perovskite SrTiO3, (111) film at +0.5% biaxial strain, space group Cc
functional: PBEsol
remark: not checked against measurements; its symmetry isn't settled
deformation energy vs. the unstressed lattice: 2.6 meV per formula unit
average biaxial stress (+ tensile, − compressive): 1.5 GPa

amorphous Al2O3 surface with an OH density of 7.2 nm⁻², Mo(CO)6 adsorbed on a full inhibitor layer of bis(dimethylamino)dimethylsilane (bound by SiMe2(NMe2)2 + H* → SiC4H12N* + C2H7N; 1.8 per nm²), supercell area of 1.11 nm²
functional: r²SCAN+rVV10
remark: not checked against measurements; one patch of a glass that a learned potential made; the slab has a lower form
E_ads of the molecule (negative = bound): -0.54 eV

chlorinated monoclinic HfO2(-111) surface with 2.3 terminal and 6.9 bridging Cl atoms per nm², reaction Cl* + BuSH → SBu* + HCl (BuSH = butanethiol), A = 1.31 nm², P = 10 Pa
functional: transition-state theory on optB88-vdW//r²SCAN+rVV10
remark: r2SCAN+rVV10 missed its lab check on sticking probabilities; includes the strain of a crowded layer
log10 of the site-normalized net reaction rate in s⁻¹ at 150 °C, with competing channels neglected: -15.2
log10 of the site-normalized net reaction rate in s⁻¹ at 250 °C, with competing channels neglected: -12.6
log10 of the site-normalized net reaction rate in s⁻¹ at 350 °C, with competing channels neglected: -10.9
log10 of the site-normalized net reaction rate in s⁻¹ at 450 °C, with competing channels neglected: -9.6

rutile TiO2 with 1 Ti replaced by Al and 1 by V in a supercell of 8 formula units, most stable of the configurations tested, unstressed, P1 space group
functional: DD-PBE0 on r²SCAN+rVV10 geometries
remark: not checked against measurements
calculated energy gap: 2.85 eV

low-density amorphous structure of InGaZnO4 at 5.24 grams per cubic centimetre, H atom (nearest O at 0.967 and 2.61 Å; its O has Zn at 1.95 Å (which has 3 O), Zn at 2.07 Å (4 O), In at 2.58 Å (5 O)) at an O vacancy holding two H (charge +1; as one H on metal and a hydroxyl; the missing O was bonded to 1 In, 1 Ga and 1 Zn; nearest metals Ga at 1.7 Å, Zn at 2.0 Å, Zn at 2.9 Å, In at 3.0 Å and In at 3.6 Å)
functional: HSE06 on r²SCAN geometries
remark: a learned potential made the glass
s-orbital spin population in the atom's PAW sphere: 0.000 electrons

InMe3 adsorbed on bare CoSi2(111), ending in a Si-Co-Si trilayer, coverage 0.91 per nm², reacted: split into InCH3 (on Co and Si), CH3 (on Co and Si) and CH3 (on Si), 2 In-C bonds opened
functional: rev-vdW-DF2
remark: not checked against measurements; other products may be lower
ΔE_ads, reactive, from the gas phase (exothermic < 0): -3.18 eV

cubic Cu (space group Fm-3m), atomic Se adsorbate on the (111)-oriented surface, Se in a mid-terrace hcp site on unreconstructed vicinal (332), coordinated to 3 terrace Cu, close-packed B-type steps (triangular microfacet), terrace width 11.7 Å, one Se per 7.6 Å of step
functional: PBEsol
remark: converged only to about 0.04 eV
ΔΦ relative to the clean surface: 0.15 eV

gaseous GeCp2⁺, doublet, in loosely held pieces, cation of: bis(cyclopentadienyl)germanium
functional: ωB97X-D3(BJ)
Hirshfeld charge on Ge: 0.42 e
Hirshfeld spin density on Ge: 0.03

SiCl4 adsorbed on Si(100)-(2×1), with one OH and one H on each dimer, and every OH on the same side of the row, coverage 0.85 per nm², intact
functional: rev-vdW-DF2//r²SCAN+rVV10
remark: not checked against measurements
adsorption energy (negative if bound): -0.34 eV

clean (0001) surface of ruthenium, surface Ru atom (bonded to H and 9 Ru, and to Si of the adsorbate; 0.1 Å above the adsorbate-free surface's top heavy atom; one of 2 alike) beside reacted SiH3(NEt2) (split into C4H10NSi (on Ru) and 3 × H (on Ru)), areal coverage of 0.99 per square nanometer
functional: PBEsol ΔSCF on r²SCAN+rVV10 geometries
remark: its lab check passed, but had no case like this; other products may be lower
Ru 3d5/2 core-electron binding energy (CEBE) from E_F on a scale anchored to one measured line: 279.63 eV
XPS chemical shift of Ru 3d5/2 from the substrate component: -0.37 eV

Ca and Ti co-doped wurtzite AlN (8.33% and 8.33% of cation sites, respectively), (0001) film, +1% epitaxial strain, one Al40Ca4Ti4N48 SQS supercell
functional: PBEsol
remark: the same calculation in r2SCAN+rVV10 missed its lab check
electromechanical coupling factor kt²: 13.3 %

a-InGaZnO (In:Ga:Zn = 2:3:1), O atom (bonded to 3 Ga; 2.62 Å from the defect) at an O vacancy holding one H (charge +1; as H on metal; the missing O was bonded to 1 In, 2 Ga and 1 Zn; nearest metals Ga at 2.0 Å, Ga at 2.2 Å, Zn at 2.2 Å, In at 2.6 Å and Ga at 2.9 Å)
functional: HSE06 on r²SCAN geometries
remark: such values missed their lab check; a learned potential made the glass; includes a lasting rearrangement of the glass
¹⁷O C_Q: 6.18 MHz